[DFT-PBEsol] bcc Ta, V_{Ta}-mediated Zr_{Ta} diffusion, path: the lowest for long-range travel (remark: this method missed its lab check): migration volume (positive if pressure raises the barrier) = 0.6 Å³, strain derivative of the migration barrier for biaxial strain in the (110) plane (tensile positive), minimum over orientations = -35 meV/%, strain derivative of the migration barrier for biaxial strain in the (110) plane (tensile positive), maximum over orientations = 38 meV/%, (∂Em/∂ε)_min over orientations, uniaxial stress along [100], tension positive = -8 meV/%, max. dE_m/dε over orientations (uniaxial stress ∥ [100], tensile ε > 0) = 9 meV/%